{"compound": "hcp Tc", "space_group": "P63/mmc", "method": "PBE", "calculated bandgap [eV]": 0.00, "measured": "band gap = 0 eV (hcp, a metal, no gap)"}